First-principles data

[r2SCAN meta-GGA] LaY2RhAl3Si2 [Amm2]: mean interband ε2 from 800 to 2500 nm = 18